* the reaction SiI3CH3* → SiI2CH3* + I* on Si-terminated PtSi(011) (axes b < a < c): RPBE//rev-vdW-DF2 (remark: the reactant is unbound in this method, so this means little) forward barrier Ea,fwd, referenced to the adsorbed reactant 0.30 eV
* hfac loss from BOC(CF₃)(CHC(CF₃)(O))* to give B* and hfac* on Ru(0001), hfac: hexafluoroacetylacetonate: harmonic transition-state theory on optB88-vdW//rev-vdW-DF2 (remark: the same calculation in rev-vdW-DF2 missed its lab check on barriers; the barrier may be too low, as DFT didn't follow the whole path) log10 of the forward rate constant in s⁻¹ at 200 °C 0.4, log10 of the forward rate constant in s⁻¹ at 300 °C 2.5, log10 of the forward rate constant in s⁻¹ at 400 °C 4.1, 300 °C reverse rate constant per site at unit coverages, log10(k/s⁻¹) 6.8
* H-covered Si(001)-(2×1) with unrebonded SB step edges, apart from the reacting sites, reaction H2O(g) → OH* + H* (dissociative adsorption) at two neighbouring atoms of a step's edge (bare Si and bare Si), surface cell area 4.73 nm²: HSE06-D3(BJ)//r2SCAN+rVV10 (remark: r2SCAN+rVV10 missed its lab check on barriers; a lower path may exist; a spin crossing wasn't calculated) Ea from the adsorbed state 0.13 eV, transition-state energy relative to the separated reactants -0.76 eV, barrier for the reverse reaction 2.03 eV
* amorphous In-Ga-Zn oxide (In:Ga:Zn = 1:3:6), Zn atom (with a share of the trapped electrons; neighbours O at 1.93, 2.05 and 2.06 Å; nearest metal Zn at 2.50 Å; 3.02 Å from the defect) at interstitial H (charge -1; as a hydroxyl; nearest metals Ga at 2.3 Å, Zn at 2.4 Å, Zn at 2.5 Å, Zn at 2.6 Å and Zn at 2.6 Å): r2SCAN (remark: not checked against measurements; a learned potential made the glass; metals trap two of the electrons, and in HSE06 such forms are almost never as stable as charge +1; includes a lasting rearrangement of the glass; without the cell's charged background, about 0.2 eV higher per unit of positive charge; with the core hole its sign may differ) initial-state zinc 1s core-electron binding energy minus its mean value in the film without defects 0.68 eV, ΔEB(Zn 1s, initial state) with respect to the same site in the defect-free cell 0.55 eV
* initially bare bixbyite In2O3(111), after adsorbing 6.8 H per nm², 1.78 nm² cell: RPBE//r2SCAN+rVV10 (remark: a rebuilt layer, which a real surface needn't reach; electrons probably enter the slab's conduction band, so it's sensitive to the cell and method) vacuum level shift relative to the unmodified surface, referenced to the electrostatic potential deep in the slab -0.88 eV
* a free-standing (101) film of 8 cation layers cut from polar orthorhombic (Pca21) ZrO2, polar axis c, 1×2 cell, with 1 × (F⁻ added on the positive face and O replaced by F on the negative face) per 74 Å² cell: r2SCAN on r2SCAN+rVV10 geometries (remark: not checked against measurements; includes the effect of the field from its faces' net charge) excess energy normalised to surface area, averaged over both sides, taking the crystal and free HF and H₂O at 0 K as zero 1.369 J/m^2, energy with respect to the bulk monoclinic (P21/c) phase and isolated HF and H₂O molecules at 0 K 445.9 meV per cation, reaction energy ΔEr of the bare film with HF, releasing H₂O, per pair of charges placed on the faces (negative if exothermic) -4.930 eV
* cleavage of adsorbed SiH₂ into adsorbed SiH and one H adatom on the Si-terminated (021) face of TiSi₂ in the C49 structure (lattice constants ordered a < c < b): rev-vdW-DF2 stretched Si-H bond length in the TS geometry (bond breaking) 2.15 angstrom, magnitude of the TS imaginary frequency with the slab atoms held fixed 661 1/cm, Bader charge on the adsorbate in the transition state (net) -0.45 e, change in forward activation energy on including zero-point energy -0.07 eV
* ligand redistribution NbBr₅(g) + SiH₂Cl₂(g) → NbBr₄Cl(g) + SiH₂BrCl(g): PW6B95-D3(BJ)//ωB97X-D3(BJ) (remark: not checked against measurements) activation enthalpy ΔH‡ at 298 K for the singlet pathway from isolated reactants 59.2 kJ/mol
* clean TiN(100), surface Ti atom (bonded to H and 5 N; 0.1 Å below the adsorbate-free surface's top heavy atom; one of 4 alike) beside reacted trisilylamine (rearranged), at a coverage of 0.86/nm²: r2SCAN ΔSCF on r2SCAN+rVV10 geometries (remark: its lab check passed, but had no case like this; its calibration, in a metal, may not carry over; other products may be lower) Ti 2p3/2 BE (vs. EF, one-point calibration to experiment) 454.71 eV
* gaseous mmp, name: 1-methoxy-2-methyl-2-propoxyl radical: r2SCAN-D4//ωB97X-D3(BJ) (remark: this method's mean absolute error is over its lab check's limit) AEA 1.78 eV
* wurtzite GaN [P63mc], B on Ga's site next to a vacancy of Ga, charge -2, spin 1/2, about C1 symmetry: DD-PBE0 on HSE06 geometries sum of B atomic spin populations -0.01 electrons, sum of Ga atomic spin populations 0.00 electrons, sum of N atomic spin populations 1.01 electrons
* clean (110) facet of W, MoOF4 adsorbed on a full inhibitor layer of aniline (bound by aniline → C6H6N* + ½ H2; 2.0 per nm²), less one molecule per cell,, 1.48 nm² surface unit cell: rev-vdW-DF2//r2SCAN+rVV10 (remark: not checked against measurements) non-dissociative adsorption energy (negative if bound) -4.12 eV
* Pd–Pt pair (neutral atoms, isolated), lowest-energy electronic state found: scalar-relativistic r2SCAN HOMO level at 1.5 Å separation -3.90 eV, HOMO level at 1.6 Å separation -4.14 eV, HOMO level at 1.8 Å separation -4.42 eV, HOMO level at 2 Å separation -4.84 eV, HOMO level at 2.2 Å separation -5.25 eV
* wurtzite ZnO, Au replacing Zn, charge +2, spin 1/2, about Cs symmetry, nucleus: O with 3 Zn at 1.95 to 2.06 Å and 1 Au at 2.01 Å, 3.48 Å from the atom with the most spin, mean of 2 alike: HSE06 net p-electron spin within the atom's projector augmented-wave sphere 0.041 electrons
* amorphous In-Zn oxide (In:Zn = 1:1), O atom (neighbours Zn at 1.93 Å (which has 4 O), Zn at 1.97 Å (3 O), In at 2.18 Å (5 O), In at 2.34 Å (5 O); 2.77 Å from the defect) at an O vacancy (charge 0; the missing O was bonded to 2 In and 1 Zn; nearest metals Zn at 1.7 Å, In at 1.7 Å, In at 2.1 Å, In at 3.2 Å and In at 3.4 Å), 1 eV broadening, energy scale calibrated to ZnO's measured peak: LAK with a full core hole on r2SCAN geometries (remark: such values missed their lab check; a learned potential made the glass) photon energy at which the O K-edge absorption cross section first reaches 0.25 Mb 531.52 eV, O K-edge XAS intensity-weighted average energy (IWAE, 528–548 eV) 538.43 eV, photon energy of the 1st of 4 absorption maxima at the oxygen K edge 533.2 eV, O K-edge absorption peak energy (2nd of 4 peaks) 535.2 eV, O K-edge XAS peak energy E_peak (3rd of 4) 537.6 eV, E_peak (O K-edge XAS, peak 4 of 4) 543.4 eV
* amorphous InGaZnO4, In atom (bonded to 5 O; to 6 O without the defect; 2.43 Å from the defect) at an O vacancy (charge +2; the missing O was bonded to 2 In and 1 Zn; nearest metals Zn at 2.1 Å, In at 2.2 Å, In at 2.4 Å, Ga at 3.1 Å and Ga at 3.4 Å): LAK on r2SCAN geometries (remark: such values missed their lab check, which had only other elements; a learned potential made the glass) C_Q(¹¹⁵In) 218 MHz
* Mg and Si co-doped wurtzite AlN (25% and 25% of cation sites, respectively), stress-free, Al₂₄Mg₁₂Si₁₂N₄₈ SQS supercell, one configuration, monodomain: r2SCAN (remark: the same calculation in r2SCAN+rVV10 missed its lab check) d33 5.7 pm/V, d31 -2.3 pm/V, d15 -2.4 pm/V, d33,f with in-plane substrate clamping, along c 4.25 pm/V
* aqueous-phase scission of the silicon–oxygen bond in Si(OSiH₃)₃-OSiH₃ (a molecular model for SiO₂) by the HF₂⁻ ion, associative attack at 1 molar etchant, with 3 more water molecules included explicitly: r2SCAN-D4/SMD//B3LYP-D4 (remark: this method missed its lab check) Gibbs free energy barrier at 25 °C (largest rise from the reactants or any preceding minimum) 55.4 kJ/mol, base-10 logarithm of the per-bond Eyring rate in s⁻¹ at 25 °C and an etchant concentration of 1 mol L⁻¹ 3.1
* Mo(321): SiH₃OC(CH₃)(CHC(CH₃)(O))* -> SiH₂OC(CH₃)(CHC(CH₃)(O))* + H*: RPBE//rev-vdW-DF2 (remark: a lower, chelated state may have been missed; it probably has a faster way to split) forward barrier Ea,fwd, referenced to the adsorbed reactant 0.73 eV
* (Sr, H) co-doped rutile TiO₂ (1 Ti-site Sr and 2 interstitial H in 16 f.u.), most stable configuration found, cell and ions fully relaxed, P1 symmetry, ideal rutile axes (a ≤ b): r2SCAN+rVV10 (remark: not checked against measurements; the rutile cell can't hold a distortion that may lower it) cell length a 4.580 angstrom, length of lattice vector b 4.713 angstrom, c-axis length 3.011 angstrom, Vf.u. 32.49 Å^3, largest absolute difference between a cell angle and 90° 1.7 °
* hexagonal NbSi₂(10-11) surface [P6₄22, No. 181], outer planes as cut: Si/Si/Si/Si at depths of 0.0/0.6/0.7/1.3 Å: RPBE//rev-vdW-DF2 (remark: not checked against measurements) γ_surf (at mid-range chemical potentials) 1.90 J/m^2
* AlN (wurtzite), Y content 16.7% of all cation sites, Y in alternate (0001) layers only, no external stress, supercell composition Al₄₀Y₈N₄₈: r2SCAN+rVV10 density 3.714 g/cm3, effective polar phonon frequency for E ⊥ c 596 1/cm, effective polar phonon frequency along the c axis 554 1/cm
* an isolated pair of neutral La and W atoms, lowest electronic state found, spin-unrestricted: scalar-relativistic r2SCAN expectation value of S² at a separation of 0.9 Å 0.75, expectation value of S² at a separation of 1 Å 0.75, expectation value of S² at a separation of 1.1 Å 0.75, expectation value of S² at a separation of 1.2 Å 0.75, expectation value of S² at a separation of 1.3 Å 0.76, expectation value of S² at a separation of 1.4 Å 0.75
* surface decomposition of MoBr₃* to MoBr₂* + Br* on the Si termination of Mo₃Si(110): rev-vdW-DF2 (remark: this method missed its lab check) forward barrier Ea,fwd, referenced to the adsorbed reactant 0.18 eV